First-principles data

binary-encounter-Bethe (BEB) theory on G0W0 levels//ωB97X-D3(BJ) predicts that gaseous AsCl2(NHtBu) (name: (tert-butylamino)dichloroarsine) (remark: this method missed its lab check) has a maximum total electron-impact ionization cross section of 24.6 Å².
PBEsol on HSE06 geometries predicts that the Al(Hf)-W(Hf) associate in monoclinic hafnium oxide (space group P2₁/c) (charge 0, spin 1/2, about C1 symmetry, nucleus: Hf with 7 O at 2.03 to 2.31 Å, 3.49 Å from the atom with the most spin) has a ∫(ρ↑ − ρ↓) dV over the atom's Voronoi cell of 0.006 electrons.
ωB97X-D3(BJ) predicts that RhCl₃ + HBr → RhHBrCl₃ (gas phase, oxidative addition) (remark: a ground state's spin is unsure) has a Hirshfeld partial charge on the Rh atom of the first reactant of 0.47 e.
r²SCAN+rVV10 predicts that the reaction O-Si(SiCl3)Cl2* + H2O → O-SiCl2(OH)* + SiHCl3 (co-reactant's ligand exchange; following O-H* + Si2Cl6 → O-Si(SiCl3)Cl2* + HCl; the grafted Si is bonded to one O of the surface; SiCl3 = trichlorosilyl) on hydroxylated α-cristobalite SiO₂(101) (single silanols, 4.9 OH/nm²) (calculated in a cell of 1.63 square nanometers) (remark: other bonds change too) has a final length of the Si-O bond formed in the reaction of 1.62 Å.